Simulation summary

r2SCAN run on Rb2Al2PbSn (space group P4mm) (remark: doubtful) finished: mean density of states in a window of roughly ±0.2 eV centred on EF = 0.163 states/eV per atom
PBEsol run on WRu3 (space group Imm2) finished: mean density of states in a window of roughly ±0.2 eV centred on EF = 0.802 states/eV per atom, avg. Fermi velocity vF = 4.886 10⁵ m/s